DFT results

formula; space group; case; functional; remark; result
monoclinic HfO2; P21/c; Se on O's site, charge +3, spin 1/2, on the O site with 3 Hf at a mean 2.08 Å, about C1 symmetry, nucleus: O with 1 Se at 1.93 Å and 3 Hf at 2.17 to 2.30 Å, 1.93 Å from the atom with the most spin; PBEsol on HSE06 geometries; this charge is never the stable one; "isotropic ¹⁷O hyperfine coupling a -23.2 MHz; axial ¹⁷O hyperfine coupling b (A∥ = a + 2b) -21.4 MHz; quadrupole coupling eQVzz/h of ¹⁷O -5.32 MHz; net spin on the atom (in its Voronoi cell) 0.131 electrons"
α-aluminum(III) oxide; -; Ge substitutional on Al next to a Zn substitutional on Al (Ge_Al–Zn_Al), charge +1, spin 1/2, about C1 symmetry, nucleus: O with 3 Al at 1.86 to 1.96 Å and 1 Zn at 2.08 Å, with the most spin; DD-PBE0 on HSE06 geometries; -; "isotropic ¹⁷O hyperfine coupling a -31.7 MHz; axial ¹⁷O hyperfine coupling b (A∥ = a + 2b) -38.0 MHz; quadrupole coupling eQVzz/h of ¹⁷O -3.69 MHz; net spin on the atom (in its Voronoi cell) 0.225 electrons"
monoclinic zirconium(IV) oxide; -; Ir substitutional on Zr (Ir_Zr), charge 0, spin 1/2, about C1 symmetry, nucleus: O with 1 Ir at 1.98 Å and 2 Zr at 2.08 to 2.11 Å, 1.98 Å from the atom with the most spin; HSE06; -; "isotropic ¹⁷O hyperfine coupling a -2.10 MHz; axial ¹⁷O hyperfine coupling b (A∥ = a + 2b) -4.51 MHz; quadrupole coupling eQVzz/h of ¹⁷O -5.52 MHz; field-gradient asymmetry η 0.54; net spin on the atom (in its Voronoi cell) 0.018 electrons; net p spin on the atom (in its PAW sphere) 0.010 electrons"